compound & symmetry & system & theory & remark & step energy per repeat unit along the edge [meV] & step line energy [meV/Å] \\
\hline
Co & Fm-3m & B step (close-packed, with a triangular microfacet) on the (111) surface, unreconstructed, one layer high, from the vicinal (553) surface with terraces 9.2 Å wide & LDA on rescaled PBEsol geometries & the same calculation in r2SCAN+rVV10 missed its lab check & 498 & 205.4 \\